Simulation summary

gaseous AlH(NHMe)⁻ (singlet, anion of: hydrido(methylamido)aluminium) was studied in ωB97X-D3(BJ), where its zero-point vibrational energy (ZPVE) equals 1.591 eV, its lowest normal-mode frequency (harmonic) equals 166 cm^-1 and its highest ν_harm equals 3593 cm^-1.
Within ωB97X-D3(BJ), gaseous HfFCl2 (name: dichlorofluorohafnium) is found to have a zero-point vibrational energy (ZPVE) of 0.105 eV.
Within ωB97X-D3(BJ), gaseous SiFBrI⁺ (singlet, cation of: bromofluoroiodosilyl radical) is found to have a zero-point vibrational energy (ZPVE) of 0.158 eV.
Within ωB97X-D3(BJ), gaseous B(NH2)2⁺ (singlet, cation of: diamidoboron) is found to have a zero-point vibrational energy (ZPVE) of 1.546 eV, a lowest normal-mode frequency (harmonic) of 360 cm^-1 and a highest ν_harm of 3632 cm^-1.
gaseous AsH(iPr)⁻ (singlet, anion of: hydrido(isopropyl)arsenic) was studied in ωB97X-D3(BJ), where its zero-point vibrational energy (ZPVE) equals 2.717 eV.
gaseous InFI⁺ (singlet, cation of: fluoroiodoindium) was studied in ωB97X-D3(BJ), where its zero-point vibrational energy (ZPVE) equals 0.073 eV.
gaseous RhO(OH)⁻ (quartet, anion of: hydroxooxorhodium) was studied in ωB97X-D3(BJ), where its zero-point vibrational energy (ZPVE) equals 0.379 eV.
Within ωB97X-D3(BJ), gaseous GeCl2(NEt2)⁻ (singlet, anion of: dichloro(diethylamido)germanium) is found to have a zero-point vibrational energy (ZPVE) of 3.837 eV.